Computed values

Calculations on a 2D sheet of monoclinic Sn$_3$HfS$_4$Se$_4$ [Cm] (2 monolayers) with HSE06+D3 yield a mean distance to the nearest neighbour of 2.570 Å, a height between the outermost atoms of 9.402 Å and a mean spacing of the layers of 6.296 Å.